Simulation summary

NbWSiC3 (P3m1, #156) was studied in PBEsol, where its density of states within about 0.2 eV of the Fermi energy equals 0.437 states/eV per atom, its arithmetic mean of the Voigt and Reuss shear moduli equals 81.12 GPa, its Young's modulus E in the Hill approximation equals 217.4 GPa, its stiffness matrix element C11 equals 371.5 GPa, its stiffness matrix element C12 equals 132.6 GPa and its stiffness matrix element C13 equals 150.8 GPa.
Within rev-vdW-DF2, LaPdPt4 (Cmmm) is found to have a density of states within about 0.2 eV of the Fermi energy of 0.766 states/eV per atom.
Within vdW-DF-C09, Ca2Pd3Au (R-3m, #166) is found to have a density of states within about 0.2 eV of the Fermi energy of 0.433 states/eV per atom.
Within r2SCAN, Sc2AgC (R-3m) is found to have a density of states within about 0.2 eV of the Fermi energy of 0.851 states/eV per atom, a mean Fermi velocity ⟨vF⟩ of 2.972 10⁵ m/s, an intraband plasma frequency ωp (isotropic average) of 3.847 eV, an ωp (basal plane) of 4.109 eV, an intraband plasma energy for polarisation parallel to the c axis of 3.258 eV and a directionally averaged resistivity–mean free path product of 11.91 10⁻¹⁶ Ω m².
Within r2SCAN, NbV5Sn2 (P-4m2, #115) is found to have a density of states within about 0.2 eV of the Fermi energy of 1.202 states/eV per atom.
Within LDA+SOC, VSe (P6_3/mmc, #194) (-0.8% isotropic strain within the (0001) plane) (remark: not the ground state) is found to have a density of states within about 0.2 eV of the Fermi energy of 1.280 states/eV per atom, a largest single-site spin moment (m_max) of 2.032 μB and a largest absolute orbital contribution to an atom's magnetic moment of 0.044 μB.
Fe5Co3 (R32, #155) was studied in PBEsol, where its density of states within about 0.2 eV of the Fermi energy equals 0.732 states/eV per atom, its DOS spin polarization near EF equals -47.58 % and its largest single-site spin moment (m_max) equals 2.595 μB.
Within r2SCAN+rVV10, Ni4Zn3Al (I4/mmm, #139) (under 5 GPa) is found to have a density of states within about 0.2 eV of the Fermi energy of 0.322 states/eV per atom.
LaAu2Si2 (I4/mmm, #139) was studied in optPBE-vdW, where its density of states within about 0.2 eV of the Fermi energy equals 0.300 states/eV per atom.
Within r2SCAN, VNi5 (F-43m, #216) is found to have a density of states within about 0.2 eV of the Fermi energy of 0.768 states/eV per atom.
Within r2SCAN, Hf3Zn (P4/mmm, #123) is found to have a density of states within about 0.2 eV of the Fermi energy of 0.870 states/eV per atom, a mean Fermi velocity ⟨vF⟩ of 3.253 10⁵ m/s, an intraband plasma frequency ωp (isotropic average) of 4.127 eV, an ωp (basal plane) of 4.608 eV, an intraband plasma energy for polarisation parallel to the c axis of 2.937 eV and a directionally averaged resistivity–mean free path product of 11.85 10⁻¹⁶ Ω m².
Within r2SCAN, MgTiRuIr (F-43m, #216) is found to have a density of states within about 0.2 eV of the Fermi energy of 0.650 states/eV per atom, a mean Fermi velocity ⟨vF⟩ of 4.732 10⁵ m/s, an arithmetic mean of the Voigt and Reuss shear moduli of 92.16 GPa, a Young's modulus E in the Hill approximation of 239.6 GPa, a stiffness matrix element C11 of 323.6 GPa and a stiffness matrix element C12 of 137.7 GPa.
Within r2SCAN, NbNi2Si2 (I4/mmm, #139) (in the unit cell of ZrNi2Si2) is found to have a density of states within about 0.2 eV of the Fermi energy of 0.538 states/eV per atom.
Within HSE06, Pt3PdSi2 (C222, #21) is found to have a density of states within about 0.2 eV of the Fermi energy of 0.223 states/eV per atom, an arithmetic mean of the Voigt and Reuss shear moduli of 69.21 GPa, a Young's modulus E in the Hill approximation of 187.4 GPa, a νH of 0.354, a vL (polycrystal) of 4.757 km s⁻¹ and a polycrystalline shear wave velocity of 2.263 km s⁻¹.
Within HSE06, CaLa2GeO (P4/mmm, #123) (in the unit cell of CaLa2SnO) is found to have a density of states within about 0.2 eV of the Fermi energy of 0.699 states/eV per atom.
Within r2SCAN+rVV10, Mn2AlGe (I4mm) (remark: doubtful: the cells may be in different spin or electronic states, so their differences needn't come from the stated change) is found to have a density of states within about 0.2 eV of the Fermi energy of 0.581 states/eV per atom and a mean Fermi velocity ⟨vF⟩ of 2.118 10⁵ m/s.